Relaxed structures from a DFT study of Cd on Al's site at the Al core of the 90° Shockley partial in AlSb (F-43m)

They can include metastable forms and reference structures, such as a clean host or a free molecule. Learned potentials proposed many of the starting structures, and made any amorphous part.

The defect in the dipole's cell (Al287CdSb288, charge +2, net moment 1 μB), relaxed in r2SCAN:
576
Lattice="21.3824 -21.4636 0.0156 23.9224 21.4636 -0.0279 0 0 17.4789" pbc="T T T"
Sb 11.962 -11.19 0.016
Sb 19.565 -11.168 0.009
Sb 27.095 -11.146 0.005
Al 22.092 -10.278 0.006
Sb 22.124 -7.599 0.014
Sb 29.621 -7.602 0.008
Al 9.378 -6.719 0.015
Al 17.087 -6.691 0.006
Al 24.647 -6.698 0.01
Al 32.133 -6.741 0.029
Sb 32.192 -4.067 0.027
Sb 9.293 -4.04 0.013
Sb 17.206 -4.008 0.004
Sb 24.773 -4.018 0.012
Al 19.777 -3.124 0.012
Al 27.3 -3.111 0.003
Sb 3.852 -0.452 0.007
Sb 20.109 -0.458 0.018
Al 22.655 0.462 -0.002
Sb 23.019 3.124 0.009
Sb 38.598 3.087 0.007
Sb 15.661 3.282 0.027
Al 25.561 4.035 0.005
Al 18.154 4.102 0.025
Sb 33.33 6.642 0.033
Sb 25.686 6.709 0.006
Sb 18.215 6.753 0.023
Al 13.234 7.641 -0.001
Al 20.718 7.626 0.011
Al 28.224 7.591 0.008
Al 35.876 7.564 -0.004
Sb 13.221 10.284 -0.002
Sb 20.735 10.291 0.012
Sb 28.265 10.272 0
Al 15.729 11.14 0.039
Al 23.239 11.19 -0.001
Al 30.799 11.155 0.012
Sb 30.772 13.842 -0.01
Sb 23.195 13.866 -0.009
Al 18.191 14.682 -0.007
Al 25.705 14.757 -0.016
Al 20.554 18.317 -0.025
Al 8.672 0.486 0.051
Al 33.306 3.939 0.089
Sb 15.697 13.796 0.081
Al 34.714 -3.273 0.216
Al 15.107 0.699 0.354
Sb 35.25 -0.664 0.733
Al 12.77 0.726 1.483
Sb 37.897 -0.661 1.924
Al 13.262 -6.624 2.136
Sb 13.327 -3.909 2.059
Sb 31.335 -0.499 2.133
Al 26.454 0.466 2.114
Al 42.817 0.479 2.129
Sb 11.967 3.22 2.094
Al 7.077 4.09 2.124
Al 9.473 7.668 2.139
Al 24.299 18.331 2.15
Sb 23.967 21.006 2.126
Sb 18.505 -18.319 2.18
Al 21.019 -17.417 2.177
Sb 20.882 -14.745 2.184
Sb 28.375 -14.715 2.17
Al 15.759 -13.891 2.19
Al 23.393 -13.853 2.179
Sb 15.752 -11.187 2.187
Sb 23.347 -11.178 2.187
Sb 30.83 -11.151 2.179
Al 10.699 -10.266 2.208
Al 18.291 -10.279 2.195
Al 25.852 -10.269 2.191
Al 33.351 -10.338 2.195
Sb 33.338 -7.695 2.196
Sb 10.715 -7.554 2.195
Sb 18.327 -7.587 2.205
Sb 25.878 -7.598 2.194
Al 20.872 -6.702 2.2
Al 28.389 -6.712 2.189
Sb 5.492 -4.012 2.189
Sb 20.998 -4.019 2.209
Sb 28.486 -4.037 2.188
Al 38.261 -3.303 2.189
Al 30.998 -3.172 2.206
Al 8.02 -3.088 2.217
Al 15.968 -3.08 2.183
Al 23.544 -3.111 2.193
Sb 23.886 -0.444 2.176
Al 5.096 0.463 2.204
Sb 4.625 3.117 2.165
Sb 19.299 3.122 2.212
Sb 26.832 3.127 2.177
Al 37.191 3.889 2.189
Al 21.813 4.032 2.204
Al 29.414 3.993 2.183
Al 14.413 4.197 2.171
Sb 37.14 6.606 2.173
Sb 21.931 6.704 2.197
Sb 29.505 6.681 2.185
Sb 14.467 6.829 2.203
Al 32.062 7.548 2.228
Al 16.984 7.632 2.207
Al 24.445 7.613 2.192
Sb 16.984 10.283 2.218
Sb 24.486 10.291 2.187
Sb 32.092 10.255 2.196
Al 19.482 11.172 2.196
Al 27.007 11.185 2.183
Sb 19.437 13.838 2.192
Sb 26.98 13.868 2.173
Al 21.93 14.746 2.177
Al 29.505 14.765 2.174
Sb 21.81 17.419 2.161
Al 35.833 -6.847 2.307
Sb 16.5 -0.45 2.309
Sb 7.708 -0.402 2.347
Al 19.011 0.454 2.256
Sb 34.54 3.033 2.323
Sb 35.794 -4.198 2.431
Al 33.786 0.456 2.658
Sb 12.664 -0.402 3.981
Sb 41.502 -0.458 4.249
Al 38.913 0.458 4.223
Al 12.114 -3.039 4.283
Sb 3.789 -0.472 4.325
Sb 27.571 -0.452 4.341
Al 1.258 0.466 4.326
Al 30.082 0.461 4.261
Sb 15.554 3.135 4.335
Sb 8.29 3.279 4.342
Al 41.12 4.032 4.331
Al 10.771 4.178 4.284
Sb 10.731 6.819 4.31
Sb 25.566 17.417 4.338
Al 20.552 18.338 4.336
Sb 22.268 -18.332 4.365
Al 24.761 -17.421 4.361
Sb 17.075 -14.753 4.37
Sb 24.634 -14.755 4.367
Al 19.604 -13.856 4.368
Al 27.128 -13.853 4.366
Sb 11.967 -11.208 4.383
Sb 19.567 -11.176 4.374
Sb 27.078 -11.19 4.372
Al 22.093 -10.285 4.373
Al 29.576 -10.306 4.366
Al 14.49 -10.246 4.367
Sb 29.57 -7.657 4.374
Sb 22.125 -7.606 4.378
Sb 14.51 -7.534 4.351
Al 32.092 -6.882 4.38
Al 17.071 -6.666 4.394
Al 24.644 -6.698 4.376
Al 9.448 -6.599 4.378
Sb 32.086 -4.25 4.368
Sb 39.488 -4.097 4.401
Sb 17.165 -3.975 4.414
Sb 24.765 -4.022 4.375
Sb 9.466 -3.865 4.368
Al 4.15 -3.145 4.361
Al 19.756 -3.109 4.397
Al 27.288 -3.123 4.369
Al 22.696 0.459 4.403
Sb 23.043 3.123 4.382
Sb 30.663 3.09 4.395
Sb 38.576 3.115 4.353
Al 18.068 4.023 4.385
Al 25.582 4.033 4.367
Sb 33.325 6.629 4.439
Sb 18.174 6.693 4.39
Sb 25.704 6.713 4.369
Al 35.877 7.546 4.369
Al 20.684 7.59 4.379
Al 28.242 7.605 4.366
Al 13.23 7.673 4.383
Sb 13.214 10.315 4.384
Sb 20.717 10.26 4.375
Sb 28.291 10.295 4.363
Al 15.736 11.125 4.411
Al 23.221 11.171 4.371
Al 30.827 11.199 4.37
Sb 23.181 13.847 4.362
Sb 30.833 13.906 4.354
Al 18.191 14.699 4.386
Al 25.69 14.742 4.354
Sb 20.133 -0.447 4.478
Al 15.217 0.467 4.46
Al 33.291 3.925 4.509
Sb 15.716 13.77 4.451
Al 34.507 -3.298 4.609
Al 8.796 0.685 4.556
Sb 34.001 -0.679 5.146
Al 11.259 0.704 5.944
Sb 31.342 -0.668 6.313
Al 42.772 0.464 6.443
Sb 18.475 -18.33 6.548
Sb 30.832 -11.155 6.549
Al 13.251 -6.617 6.549
Sb 5.467 -4.042 6.539
Sb 13.302 -3.899 6.544
Al 30.951 -3.297 6.541
Al 7.991 -3.121 6.528
Sb 7.457 -0.472 6.534
Sb 37.909 -0.507 6.463
Al 4.934 0.469 6.516
Sb 4.619 3.135 6.529
Sb 11.921 3.229 6.465
Al 14.437 4.071 6.538
Sb 14.444 6.731 6.55
Al 9.48 7.657 6.507
Al 27.004 11.168 6.547
Sb 26.97 13.849 6.536
Al 21.924 14.745 6.543
Al 29.494 14.739 6.534
Sb 21.804 17.423 6.525
Al 24.292 18.333 6.518
Sb 23.945 21.009 6.467
Al 20.996 -17.427 6.551
Sb 20.867 -14.753 6.557
Sb 28.374 -14.711 6.56
Al 23.38 -13.862 6.557
Al 15.804 -13.843 6.558
Sb 15.772 -11.153 6.551
Sb 23.334 -11.187 6.561
Al 10.699 -10.271 6.564
Al 18.311 -10.27 6.561
Al 25.84 -10.283 6.554
Al 33.343 -10.309 6.583
Sb 33.334 -7.663 6.59
Sb 10.711 -7.56 6.556
Sb 18.344 -7.588 6.565
Sb 25.858 -7.616 6.562
Al 28.37 -6.751 6.563
Al 35.842 -6.838 6.644
Al 20.885 -6.703 6.566
Sb 28.436 -4.088 6.562
Sb 21.012 -4.026 6.57
Al 38.225 -3.188 6.564
Al 23.556 -3.116 6.566
Al 15.913 -3.041 6.613
Sb 23.904 -0.452 6.586
Al 18.81 0.459 6.64
Al 26.435 0.481 6.552
Sb 19.272 3.112 6.571
Sb 26.813 3.139 6.563
Al 21.799 4.017 6.56
Al 29.378 4.025 6.555
Al 37.289 4.012 6.576
Al 7.082 4.095 6.562
Sb 21.923 6.695 6.561
Sb 29.492 6.704 6.56
Sb 37.201 6.694 6.552
Al 16.954 7.596 6.575
Al 24.442 7.599 6.553
Al 32.044 7.579 6.595
Sb 16.97 10.254 6.593
Sb 24.481 10.277 6.552
Sb 32.086 10.275 6.562
Al 19.474 11.141 6.561
Sb 19.442 13.804 6.555
Sb 35.809 -4.188 6.719
Sb 34.748 3.086 6.697
Sb 16.184 -0.365 6.794
Al 35.478 0.502 7.019
Sb 11.104 -0.458 8.374
Al 11.791 -3.069 8.635
Al 39.162 0.447 8.597
Al 30.346 0.456 8.617
Al 10.73 4.158 8.648
Sb 22.267 -18.336 8.731
Al 24.767 -17.431 8.742
Sb 24.644 -14.755 8.738
Sb 17.078 -14.746 8.747
Al 19.606 -13.85 8.748
Al 27.125 -13.804 8.731
Sb 27.093 -11.144 8.739
Al 14.495 -10.263 8.74
Al 22.092 -10.279 8.749
Al 29.603 -10.268 8.737
Sb 14.529 -7.561 8.722
Sb 29.621 -7.604 8.748
Al 9.373 -6.722 8.738
Sb 39.481 -4.124 8.722
Sb 9.283 -4.045 8.722
Al 4.165 -3.143 8.731
Al 27.3 -3.111 8.744
Sb 3.779 -0.47 8.722
Sb 27.75 -0.451 8.67
Sb 41.67 -0.466 8.673
Al 8.617 0.45 8.712
Al 1.229 0.455 8.702
Al 22.651 0.461 8.747
Sb 8.31 3.13 8.714
Sb 30.697 3.111 8.713
Sb 38.598 3.086 8.748
Al 25.559 4.033 8.746
Al 41.123 4.039 8.722
Sb 25.685 6.707 8.745
Sb 10.715 6.798 8.689
Al 13.226 7.632 8.728
Al 20.711 7.62 8.747
Al 28.223 7.588 8.747
Al 35.876 7.564 8.737
Sb 13.218 10.276 8.733
Sb 20.729 10.285 8.749
Sb 28.263 10.268 8.739
Al 23.233 11.184 8.736
Al 30.797 11.151 8.748
Sb 30.768 13.836 8.727
Sb 23.187 13.859 8.728
Al 18.189 14.679 8.732
Al 25.696 14.748 8.721
Sb 25.575 17.425 8.704
Al 20.553 18.316 8.715
Sb 11.962 -11.19 8.757
Sb 19.566 -11.169 8.751
Sb 22.124 -7.599 8.756
Al 17.086 -6.69 8.752
Al 24.647 -6.698 8.751
Al 32.133 -6.741 8.768
Sb 32.193 -4.066 8.766
Sb 17.203 -4.008 8.756
Sb 24.773 -4.018 8.753
Al 19.774 -3.125 8.758
Sb 20.105 -0.459 8.778
Sb 23.017 3.122 8.753
Sb 15.647 3.266 8.754
Al 33.307 3.939 8.828
Al 18.142 4.091 8.757
Sb 33.33 6.642 8.772
Sb 18.208 6.744 8.758
Al 15.726 11.136 8.776
Sb 15.696 13.792 8.819
Al 34.716 -3.272 8.956
Al 15.084 0.685 9.082
Sb 35.253 -0.664 9.474
Al 12.699 0.755 10.126
Sb 37.9 -0.662 10.666
Sb 13.292 -3.875 10.797
Sb 11.969 3.249 10.791
Sb 18.505 -18.322 10.922
Al 21.019 -17.421 10.923
Sb 20.884 -14.748 10.926
Sb 28.369 -14.704 10.899
Al 15.759 -13.891 10.932
Al 23.395 -13.855 10.925
Sb 15.752 -11.187 10.928
Sb 23.348 -11.18 10.928
Sb 30.833 -11.16 10.918
Al 10.696 -10.26 10.944
Al 18.292 -10.28 10.937
Al 25.853 -10.271 10.93
Al 33.351 -10.338 10.929
Sb 33.338 -7.695 10.933
Sb 18.328 -7.589 10.948
Sb 25.879 -7.6 10.933
Sb 10.705 -7.547 10.928
Al 20.872 -6.703 10.942
Al 28.39 -6.714 10.929
Al 13.246 -6.599 10.874
Sb 5.453 -4.059 10.924
Sb 28.488 -4.039 10.927
Al 38.263 -3.303 10.929
Al 31 -3.173 10.946
Al 7.973 -3.148 10.913
Al 15.942 -3.079 10.926
Al 23.545 -3.113 10.934
Sb 7.552 -0.517 10.882
Sb 31.337 -0.499 10.872
Sb 23.888 -0.446 10.92
Al 5.028 0.434 10.901
Al 26.455 0.466 10.855
Al 42.822 0.477 10.875
Sb 4.636 3.107 10.903
Sb 19.283 3.118 10.95
Sb 26.831 3.126 10.918
Al 37.191 3.889 10.93
Al 21.801 4.025 10.943
Al 29.414 3.993 10.923
Al 7.084 4.103 10.873
Al 14.416 4.208 10.893
Sb 37.14 6.607 10.915
Sb 21.921 6.697 10.935
Sb 29.504 6.68 10.924
Sb 14.469 6.837 10.934
Al 16.986 7.634 10.942
Al 24.437 7.604 10.931
Al 9.477 7.656 10.877
Sb 24.475 10.279 10.925
Sb 32.091 10.255 10.934
Al 19.483 11.172 10.934
Al 26.996 11.167 10.922
Sb 19.437 13.838 10.931
Sb 26.96 13.845 10.911
Al 21.929 14.745 10.916
Al 29.482 14.731 10.913
Sb 21.809 17.418 10.901
Al 24.298 18.328 10.891
Sb 23.972 21.005 10.88
Al 35.834 -6.847 11.045
Sb 20.999 -4.021 10.952
Al 18.974 0.452 11.005
Al 32.062 7.548 10.966
Sb 16.985 10.284 10.955
Sb 16.448 -0.445 11.065
Sb 34.54 3.034 11.063
Sb 35.796 -4.198 11.17
Al 33.788 0.457 11.398
Sb 12.477 -0.363 12.706
Al 12.057 -3.034 13.029
Sb 41.511 -0.456 12.998
Al 30.085 0.461 13
Al 38.919 0.458 12.966
Al 10.803 4.189 12.992
Sb 22.277 -18.338 13.107
Al 24.776 -17.438 13.103
Sb 17.076 -14.755 13.109
Sb 24.642 -14.767 13.109
Al 19.606 -13.859 13.109
Al 27.132 -13.852 13.104
Sb 11.962 -11.201 13.122
Sb 19.569 -11.179 13.114
Sb 27.08 -11.189 13.111
Al 22.094 -10.287 13.113
Al 29.58 -10.311 13.105
Al 14.486 -10.241 13.103
Sb 29.573 -7.661 13.114
Sb 22.128 -7.608 13.118
Sb 14.503 -7.526 13.083
Al 32.094 -6.884 13.119
Al 17.067 -6.664 13.132
Al 24.647 -6.701 13.116
Al 9.432 -6.601 13.112
Sb 32.087 -4.251 13.107
Sb 39.492 -4.092 13.142
Sb 24.768 -4.026 13.115
Sb 9.422 -3.874 13.097
Al 4.15 -3.153 13.104
Al 19.75 -3.11 13.135
Al 27.29 -3.124 13.108
Sb 3.813 -0.476 13.088
Sb 27.575 -0.453 13.079
Al 1.281 0.459 13.081
Al 22.687 0.457 13.141
Cd 8.624 0.638 13.125
Sb 15.53 3.141 13.072
Sb 23.036 3.121 13.12
Sb 30.663 3.09 13.135
Sb 38.577 3.115 13.094
Sb 8.337 3.361 13.07
Al 18.055 4.018 13.123
Al 25.577 4.03 13.106
Al 41.121 4.03 13.073
Sb 18.169 6.691 13.128
Sb 25.7 6.709 13.108
Sb 10.758 6.829 13.053
Al 20.68 7.586 13.118
Al 28.238 7.6 13.106
Al 35.875 7.55 13.108
Al 13.246 7.696 13.116
Sb 13.223 10.333 13.121
Sb 20.714 10.258 13.114
Sb 28.285 10.288 13.102
Al 15.745 11.134 13.149
Al 23.218 11.168 13.11
Al 30.822 11.191 13.11
Sb 23.178 13.844 13.102
Sb 30.822 13.893 13.092
Al 18.196 14.704 13.126
Al 25.686 14.737 13.095
Sb 25.565 17.414 13.079
Al 20.557 18.34 13.079
Sb 17.157 -3.972 13.15
Sb 20.119 -0.446 13.215
Al 15.123 0.476 13.19
Al 33.292 3.927 13.248
Sb 33.324 6.631 13.179
Sb 15.721 13.778 13.19
Al 34.508 -3.299 13.348
Sb 34.002 -0.679 13.885
Al 11.752 0.736 14.981
Sb 31.343 -0.669 15.052
Sb 37.907 -0.507 15.201
Al 42.789 0.465 15.191
Sb 11.953 3.327 15.231
Al 9.488 7.654 15.245
Sb 23.97 21.013 15.225
Sb 18.48 -18.33 15.289
Al 21.002 -17.431 15.289
Sb 20.872 -14.756 15.297
Sb 28.376 -14.697 15.306
Al 23.386 -13.866 15.294
Al 15.803 -13.843 15.295
Sb 15.771 -11.153 15.284
Sb 23.337 -11.19 15.301
Sb 30.838 -11.157 15.29
Al 10.695 -10.264 15.306
Al 18.31 -10.271 15.297
Al 25.843 -10.287 15.295
Al 33.346 -10.306 15.323
Sb 33.335 -7.661 15.331
Sb 10.701 -7.551 15.297
Sb 18.345 -7.589 15.299
Sb 25.86 -7.619 15.303
Al 28.371 -6.752 15.301
Al 20.886 -6.704 15.303
Al 13.245 -6.62 15.284
Sb 5.466 -4.056 15.282
Sb 28.437 -4.089 15.301
Sb 21.013 -4.027 15.304
Sb 13.293 -3.901 15.268
Al 30.952 -3.299 15.28
Al 38.226 -3.187 15.304
Al 7.99 -3.147 15.295
Al 23.557 -3.118 15.303
Al 15.903 -3.037 15.348
Sb 23.906 -0.453 15.318
Al 5.032 0.44 15.267
Al 26.437 0.481 15.289
Sb 4.651 3.113 15.264
Sb 19.264 3.114 15.309
Sb 26.813 3.139 15.301
Al 21.794 4.017 15.298
Al 29.378 4.025 15.295
Al 37.288 4.013 15.315
Al 7.1 4.112 15.276
Al 14.485 4.123 15.29
Sb 21.92 6.694 15.301
Sb 29.491 6.704 15.3
Sb 37.199 6.696 15.29
Sb 14.46 6.773 15.292
Al 16.973 7.614 15.317
Al 24.44 7.597 15.293
Al 32.043 7.579 15.335
Sb 16.979 10.269 15.333
Sb 24.479 10.275 15.292
Sb 32.084 10.276 15.303
Al 19.483 11.15 15.301
Al 27.001 11.164 15.287
Sb 19.447 13.812 15.296
Sb 26.966 13.844 15.277
Al 29.489 14.731 15.273
Al 21.93 14.75 15.285
Sb 21.811 17.428 15.267
Al 24.302 18.336 15.263
Al 35.844 -6.837 15.384
Sb 7.552 -0.512 15.389
Al 18.788 0.464 15.371
Sb 34.747 3.086 15.437
Sb 35.81 -4.188 15.459
Sb 16.147 -0.354 15.515
Al 35.477 0.502 15.757
Sb 11.159 -0.49 17.238
Al 39.16 0.447 17.334
Al 11.82 -3.118 17.393
Sb 27.749 -0.451 17.408
Sb 41.667 -0.466 17.409
Al 30.346 0.456 17.356
Sb 8.324 3.151 17.443
Al 10.745 4.173 17.446
Sb 10.723 6.811 17.437
Sb 25.592 17.436 17.448
Sb 22.278 -18.336 17.47
Al 24.779 -17.437 17.461
Sb 24.65 -14.76 17.476
Sb 17.078 -14.745 17.484
Al 19.606 -13.849 17.484
Al 27.129 -13.807 17.478
Al 14.496 -10.268 17.475
Al 29.603 -10.267 17.473
Sb 14.532 -7.568 17.451
Sb 39.481 -4.122 17.462
Al 4.184 -3.13 17.472
Al 1.277 0.458 17.456
Sb 30.696 3.111 17.452
Al 41.123 4.04 17.46
